Simulation summary

Q: What does dielectric-dependent PBE0 give for a film of a-Y₀.₈Si₀.₂O₁.₆ on 4H-SiC (remark: a learned potential made the glass)?
A: The calculated gate dielectric bandgap is 6.270 eV.

Task: estimate the r²SCAN with HSE06 band edges result for PdPb₂/AlGaN₂(0001̄) (remark: this method failed its lab check).
Answer: n-type Schottky barrier 2.96 eV and p-type Schottky barrier 1.22 eV

Task: estimate the r²SCAN+rVV10 result for a tetragonal CuGaSe₂(101)/tetragonal ZnSnP₂(101) stack, lattice match 2 (remark: this method missed its lab check).
Answer: E_v(film) - E_v(substrate) 0.03 eV and E_c(film) - E_c(substrate) -0.69 eV

Task: estimate the a dielectric-dependent hybrid with spin–orbit coupling result for β-Al1.5Ga0.5O3/β-AlIn0.25Ga0.75O3 on β-Al0.75Ga1.25O3(001).
Answer: E_c(second layer) - E_c(first layer) -0.819 eV, calculated energy gap of the first layer 6.831 eV and calculated energy gap of the second layer 5.818 eV